Computed values

Within HSE06 at r2SCAN's lattice, a native carbon interstitial adjacent to a gallium substitutional on silicon in 4H-SiC (4H host, defect with charge -1 and Cs point-group symmetry) is found to have a bond length r(C–C) in the defect center of 1.343 Å.